First-principles data

Within HSE06-D3(BJ) on r2SCAN+rVV10 geometries, one He atom on free-standing monolayer h-BN with a 16-atom hole (four rings, fused as in pyrene) whose 10 rim atoms each carry one H (upper-side physisorbed state, the relaxed defect's two faces being inequivalent and one denoted upper) is found to have a computed occupied–unoccupied gap at the Brillouin-zone centre (122-atom periodic sheet) of 5.79 eV.